Simulation summary

Mg3PdAl3Ge2 (P-62m) by DFT (PBEsol) → volume 17 Å³ per atom
Nb4WGe3 (I4/mcm, No. 140), (101) surface, slab thickness = 11.4 Å by r2SCAN meta-GGA → density of states N(E) averaged over approximately EF ± 0.2 eV 0.468 states/eV per atom
Ba4Ag2O (P21/m, No. 11), neutral vacancy on the barium sublattice (14-fold site), 28-atom supercell, elemental reference states by r2SCAN+SOC (remark: doubtful: it includes the strain energy of another functional's geometry) → E_form 1.7 eV
MoCu (P4/mmm, No. 123), vanadium at the molybdenum position, sublattice concentration 1/16 by r2SCAN meta-GGA → density of states N(E) averaged over approximately EF ± 0.4 eV 0.686 states/eV per atom
SrNi4In2 (I4/mcm, No. 140) by mBEEF → density of states N(E) averaged over approximately EF ± 0.4 eV 0.848 states/eV per atom
KMgTlSiTe4 (I222, No. 23), silver at the magnesium position, sublattice concentration 1/4 by AM05 (remark: doubtful: the moment doesn't fit the electron count, so bands are partly filled on this k-mesh) → net μ_spin per cell 0.515 μB, maximum atom-resolved spin moment 0.050 μB
Ni4Au3In2 (C2/m) by r2SCAN meta-GGA → enthalpy of formation 0.0 eV per atom
SrCaRuCuZn6 (Cm) by DFT (PBEsol) (remark: doubtful: the cell and its end members may not have kept one structure) → mixing energy relative to Sr2RuCuZn6 and Ca2RuCuZn6 in the C2/m structure 1.152 meV atom⁻¹